DFT results

wurtzite GaN in P63mc, Hg on Ga's site, charge -1, no free-carrier scattering, averaged over directions by HSE06 (partly with r²SCAN force constants) + T-matrix and Boltzmann transport (remark: the same calculation in r2SCAN missed its lab check on dopants that give free carriers; the defect's scattering is probably a little low; from a small supercell, whose images affect the defect strongly) -> concentration of defects at which the phonon thermal conductivity at 300 K falls by 10% 2.1e+18 cm⁻³, concentration of defects at which the phonon thermal conductivity at 300 K falls by 50% 5.5e+19 cm⁻³
V_O near the interface of HfO₂/SiO₂ on Si₀.₇₅Ge₀.₂₅(001) pseudomorphically strained to Si, 0.1 Å into the amorphous SiO2 from interface 1, the upper (001) face of Si0.75Ge0.25 against SiO2 by r2SCAN (remark: one site in one model; shallow levels aren't counted) -> thermodynamically stable charge state for all Fermi levels in the Si₀.₇₅Ge₀.₂₅ gap 0.00 e
loss of one I atom from adsorbed SiF₂I to the surface, forming SiF₂* and I*, on Si-terminated TaSi₂(101̄2) by harmonic transition-state theory on rev-vdW-DF2 (remark: this method missed its lab check on barriers) -> log10 k_fwd (s⁻¹) at 200 °C 11.2, log10 k_fwd (s⁻¹) at 300 °C 11.5, log10 k_fwd (s⁻¹) at 400 °C 11.7
1st TS for Si-O cleavage with OH⁻(aq) as the etching species and the Si(OH)₂F-OSi(OH)₃ cluster standing in for SiO₂, 6 further explicit waters, etchant at 1 mol/L, associative path; at this point: Si-O forms and H transfer by ωB97M-V/SMD//B3LYP-D4 -> Si(central)–O(leaving) Wiberg index 0.68, IAO partial charge of the central Si 1.91 e, IAO charge on the leaving O -1.04 e, WBI(Si–O, forming) 0.42
hydrogen adatom on boron-precovered iridium (111) (21.3 × 10¹⁴ B atoms/cm²), 1.03 nm² cell by rev-vdW-DF2 (remark: the surface itself rearranges; the search may have missed a lower arrangement of the layer) -> net adsorbate charge (Bader partitioning of the electron density) -0.52 e, ΔΦ_ads 0.05 eV, highest unscaled harmonic adsorbate frequency ω_max 2502 cm-1
low-density non-crystalline InGaZnO₄ (mass density 5.53 g/cm³), In atom (with a share of the trapped electrons; neighbours O at 2.18, 2.20, 2.22 and 2.25 Å; nearest metal In at 2.80 Å; 2.76 Å from the defect) at interstitial H (charge -1; as a hydroxyl; nearest metals Ga at 2.4 Å, In at 2.6 Å, In at 2.8 Å, Ga at 2.8 Å and In at 2.8 Å) by HSE06 on r²SCAN geometries (remark: such values missed their lab check, which had only other elements; a learned potential made the glass; the structure isn't a minimum in HSE06; metals trap two of the electrons, and in HSE06 such forms are almost never as stable as charge +1; includes a lasting rearrangement of the glass) -> ¹¹⁵In nuclear quadrupole coupling constant (C_Q) -194 MHz, ηQ 0.50
the gas-phase reaction [AgI]2 → 2 AgI by ωB97M-V//PBE0-D3(BJ) (remark: not checked against measurements) -> dissociation enthalpy at 298 K 191.9 kJ/mol, Gibbs free energy change of the reaction at 298 K and 1 bar 149 kJ/mol, Gibbs free energy change of the reaction at 500 K and 1 bar 118 kJ/mol, Gibbs free energy change of the reaction at 700 K and 1 bar 86 kJ/mol
the Al-rich antiphase boundary on (1 0 0) with displacement vector 1/2[1 -1 0] in L12 Al3Sc by r²SCAN + Landauer transport (remark: this method missed its lab check on pure metals' clean boundaries) -> resistance-area product 1.39 fΩ m², 1 − T̄ (T̄ = mean electron transmission probability) 44.7 %, ballistic Landauer conductance per unit area 0.3214 ×10¹⁵ S/m²
surface reaction CH₃N(a) → CH₃(a) + N(a) on the Si termination of hexagonal MoSi₂(101̄1) by harmonic transition-state theory on RPBE//rev-vdW-DF2 -> log10 k_fwd (s⁻¹) at 200 °C -7.4, log10 k_fwd (s⁻¹) at 300 °C -3.6, log10 k_fwd (s⁻¹) at 400 °C -1.0, log10 of the backward rate constant in site⁻¹ s⁻¹ at 300 °C and unit coverages -4.4
β-Si3N4 in P63/m, B on Si's site next to interstitial H, in its lowest form at each charge by HSE06 (remark: not checked against measurements) -> ΔEf (q = 0) at a hydrostatic volume change ΔV/V0 = -1.5% -44 meV, ΔEf (q = 0) at a hydrostatic volume change ΔV/V0 = +1.5% 29 meV, formation energy at -1% strain under [100] uniaxial stress relative to the unstrained crystal, charge state 0, energetically most favourable orientation -44 meV, formation energy at +1% strain under [100] uniaxial stress relative to the unstrained crystal, charge state 0, energetically most favourable orientation -64 meV
bare NiSi(010), in the setting Pnma, whose b is the shortest axis, surface Ni atom (bonded to 5 Si, and to Mg of the adsorbate; 0.1 Å below the adsorbate-free surface's top heavy atom) beside intact adsorbed MgCp2, coverage 0.89 per nm² by PBEsol ΔSCF on r²SCAN+rVV10 geometries (remark: its lab check passed, but had no case like this; the thin slab distorts; the surface is metastable, as it has a lower form; partly dissociated, with a bond stretched by over 18%; at best metastable, as a reacted form is lower) -> binding energy offset of the nickel 2p3/2 photoemission peak from the substrate's own peak -0.54 eV
gaseous Ga(O)Me, name: methyloxogallium by ωB97M-V//ωB97X-D3(BJ) -> O 2p character of the vertically ionized orbital 86 %, Ga 4p character of the vertically ionized orbital 11 %, root-mean-square radius of the orbital emptied on vertical ionisation 1.1 Å
free pair of neutral yttrium and palladium atoms, lowest electronic state found, classical scattering by the repulsive part of the potential, by centre-of-mass energy by scalar-relativistic Hartree-Fock (remark: not checked against measurements) -> transport cross section at 100 eV 4.62 Å², transport cross section at 300 eV 3.04 Å², transport cross section at 1000 eV 1.76 Å², transport cross section at 3000 eV 0.929 Å²
body-centered cubic Nb, Si_{Nb} center by RPBE (remark: the same calculation in PBEsol missed its lab check) -> defect relaxation volume -5.9 Å^3, dE_f/dε for biaxial strain in the (110) plane, tension positive 31 meV/%, formation energy change per unit tensile strain under [100] uniaxial stress 18 meV/%
V_O + 2 H near the a-HfO₂/a-InGaZnO₄ interface, 6.3 Å into the amorphous InGaZnO4 from interface 1 by HISS (remark: one site in one model; includes a wider rearrangement of the stack; the passivant doesn't stay bonded at the defect; not checked against measurements) -> total detachment energy of 2 H to free atoms, Fermi level at the conduction band edge of amorphous InGaZnO₄ 4.79 eV
the gas-phase dissociative ionization e⁻ + Hf(CH2SiMe3)Cl3 → Hf(CH2SiMe3)Cl2⁺ (rearranged) + Cl + 2 e⁻ by ωB97M-V//ωB97X-D3(BJ) (remark: not checked against measurements) -> thermodynamic threshold (T = 0 K) 11.13 eV
an O vacancy near the interface of monoclinic HfO2(001) on amorphous SiO2, 4.6 Å into the amorphous SiO2 from interface 2, at a site bonded to 2 Si by HSE06 (remark: one site in one model; a metastable level; not converged with the cell's size; this method missed its lab check; includes rebonding) -> optical level for charge +2 to +1, above the valence-band maximum of monoclinic HfO₂ 4.89 eV, E_relax after vertical transition (+2 → +1) 2.71 eV, mass-weighted atomic displacement on charge capture or emission, ΔQ (+2/+1) 15.2 amu^½ Å
polar dissociation of an isolated In(OAc)₃ molecule to In(OAc)₂⁺ and OAc⁻ by electron impact by B2GP-PLYP-D3(BJ)//ωB97X-D3(BJ) (remark: not checked against measurements) -> thermodynamic threshold (T = 0 K) 7.89 eV
the gas-phase silylation TiF4 + Si2Cl6 → Ti(SiCl3)F3 + SiCl3F by transition-state theory with Eckart tunneling on ωB97M-V//ωB97X-D3(BJ) (remark: not checked against measurements; a far lower saddle may exist; another path may be far faster) -> log10(k∞/cm³ molecule⁻¹ s⁻¹) at 100 °C -42.1, log10(k∞/cm³ molecule⁻¹ s⁻¹) at 200 °C -36.4, log10(k∞/cm³ molecule⁻¹ s⁻¹) at 300 °C -32.6, log10(k∞/cm³ molecule⁻¹ s⁻¹) at 400 °C -29.9
intermediate in the aqueous cleavage of the Sb-O bond of Sb(OH)2-OSb(OH)2 (a cluster model of the native oxide of a III-V compound of Sb) by OH⁻, 3 further explicit waters, etchant at 1 mol/L, associative path; at this point: adduct by ωB97M-V/SMD//B3LYP-D4 -> Sb(central)–O(leaving) Wiberg index 0.67, IAO partial charge of the central Sb 1.53 e, IAO charge on the leaving O -1.03 e
single germanium vacancy near the boundary between SiO₂ and (001) Si₀.₇₅Ge₀.₂₅ pseudomorphically strained to silicon, 6.3 Å into the Si0.75Ge0.25 from interface 1, at a site bonded to 1 Ge + 3 Si by HSE06 (remark: one site in one model) -> net spin moment of the cell at charge 0 0.00 μ_B, d_min(Si–Si) across the vacancy, q = 0 2.86 Å
indium zinc oxide (amorphous, 1 In per 3 Zn), Zn atom (bonded to 4 O; to 5 O without the defect; 2.69 Å from the defect) at interstitial H (charge -1; as a hydroxyl; nearest metals Zn at 2.2 Å, Zn at 2.3 Å, In at 2.5 Å, In at 2.6 Å and In at 2.6 Å) by r2SCAN (remark: not checked against measurements; a learned potential made the glass; it may ionize in a larger cell; metals trap two of the electrons, and in HSE06 such forms are almost never as stable as charge +1; includes a lasting rearrangement of the glass; without the cell's charged background, about 0.2 eV higher per unit of positive charge; with the core hole its sign may differ) -> Zn 1s binding energy shift without final-state effects, relative to the Zn average in the defect-free film 0.29 eV, ΔEB(Zn 1s, initial state) with respect to the same site in the defect-free cell -0.04 eV
ε1-Cu₃Ge in Pmmn, #59, with the a axis shorter than b by PBEsol (remark: not checked against measurements) -> λep 0.292, transport electron-phonon coupling constant λtr along a 0.309, λtr along the b axis 0.308, λtr,c 0.316, logarithmic mean phonon energy, ω_log 14.9 meV
bare Cu(111), tetrakis(ethylmethylamido)hafnium adsorbed on a full inhibitor layer of butanethiol (bound by BuSH → C4H9S* + ½ H2; 6.1 per nm²), 1.48 nm² cell, gas at 10 Pa by transition-state theory on rev-vdW-DF2//r²SCAN+rVV10 (remark: not checked against measurements; with estimated vibrations) -> log10 of the equilibrium fractional coverage by the intact molecule at 250 °C, ignoring reactions -12.4
clean RuAl(110), Cl atom (in Cl2Si; bonded to Si) of reacted SiCl4 (split into Cl2Si (on Ru) and 2 × Cl (on Al and Ru)), coverage 1.00 per nm² by r²SCAN ΔSCF on r²SCAN+rVV10 geometries (remark: not checked against measurements; other products may be lower) -> Cl 2p3/2 binding energy shift relative to Cl bonded to Si in gas-phase SiCl₄ (work function of the adsorbate-free surface added) -2.72 eV, initial-state contribution to the Cl 2p3/2 core-level shift relative to Cl bonded to Si in gas-phase SiCl₄, with the work function of the adsorbate-free surface added -0.28 eV, electronic relaxation part of the work-function-corrected chlorine 2p3/2 XPS shift vs. Cl attached to Si in SiCl₄ vapour (Φ of the adsorbate-free surface added) -2.44 eV
3C-SiC (F-43m) with Sb on 6.25% of the Si sites (3.0×10²¹ cm⁻³), periodic array of neutral dopants, at the undoped r2SCAN lattice, no spin-orbit coupling by TASK on r²SCAN geometries (remark: the same calculation in HSE06 missed its lab check) -> calculated band gap change of the undoped host at the same electron concentration in a jellium background -0.087 eV, conductivity effective mass of the undoped host with an equal electron concentration in jellium 0.382 m_e, unscreened plasma energy Ep of the undoped host with an equal conduction-electron density on a uniform positive background 3.30 eV
monoclinic HfO2 in P21/c, Si on Hf's site next to interstitial H, charge +1 by r2SCAN -> Bader atomic charge at a single O site (distance to defect centre: 1.2 Å) -1.51 e, Bader atomic charge at a single O site (distance to defect centre: 1.9 Å) -1.39 e, average partial charge from Bader analysis of 2 oxygen atoms 2.2 Å away from the defect center -1.50 e, Bader atomic charge at a single O site (distance to defect centre: 2.5 Å) -1.29 e, Bader atomic charge at a single O site (distance to defect centre: 2.6 Å) -1.47 e, Bader atomic charge at a single O site (distance to defect centre: 2.7 Å) -1.30 e
indium gallium oxide (amorphous, 2 In per 1 Ga), In atom (bonded to 5 O at 2.09 to 2.52 Å), defect-free, quenched sample 2 by r²SCAN with semicore states (remark: such values missed their lab check, which had only other elements; a learned potential made the glass) -> ¹¹⁵In nuclear quadrupole coupling constant (C_Q) -231 MHz
Ru in Fm3̄m, #225, H interstitial at the (111) intrinsic stacking fault by r²SCAN (VASP) (remark: not checked against measurements) -> segregation energy at the lowest-energy site in the fault (negative = bound) 0.147 eV, segregation energy at the lowest-energy site near the fault (negative = bound) 0.018 eV
WSi2 in I4/mmm, free-standing 1.06 nm diameter [100] nanowire, 21 atoms per repeat, as W7Si14 by PBEsol on rescaled r²SCAN geometries (remark: not checked against measurements) -> per-atom excess energy E_exc vs. bulk (0 K) 0.875 eV/atom, (E − E_bulk)/A at 0 K (A the nominal surface area) 2.77 J m-2
stepped 4H-SiC(0001̄) surface with bilayer steps, H-terminated except at the reaction site, reaction PH3(g) → PH2* + H* (dissociative adsorption) at two neighbouring atoms of a step's edge (bare Si and bare Si), 2.62 nm² cell by r²SCAN+rVV10 (remark: a structure isn't fully relaxed; its electronic state is in doubt) -> zero-point vibrational contribution to the energy of the activated complex, relative to the separated reactants 0.05 eV, ΔZPE_ads before reaction 0.10 eV, change in the product's energy relative to the separated reactants on including ZPE 0.10 eV
cyclo[C(CH₂CH₃)CH₂CH₂CH₂CH₂]* ⟶ cyclo[C(CH₂CH₃)CH₂CH₂CH₂CH]* + H* on CoSi₂(111) with Si termination by r²SCAN+rVV10//rev-vdW-DF2 (remark: not checked against measurements) -> reaction energy for separately adsorbed reactants and products 0.33 eV